First-principles data

Compound  Symmetry  Functional  ΔEf [eV/atom]
HfGe2  Fddd  GAM  -0.5